Computed values

Compound; Case; Functional; Remark; ⟨ECoN⟩ of Ge; Average Ge bond length [Å]; Average q_Bader(Ge) [e]; Mean change of the bond vectors well away from the dopants [Å]
unsupported (-111) nanosheet comprising 6 cationic layers of m-ZrO2 (P21/c); with 2 H2O taken up on each face, doped with 1 Ge for Zr per 44 Å² cell, dopants in the outermost cation layer; r2SCAN+rVV10; not checked against measurements; 4.9; 1.843; 2.50; 0.02